First-principles data

Crystal	Symmetry	Method	Remark	Energy of mixing from Zn2Ga3AlO8 and Mg2Ga3AlO8 in the R-3m structure [meV/atom]
rhombohedral MgZnGa3AlO8	R3m	BLYP	doubtful: it includes the strain energy of another functional's geometry	-2.801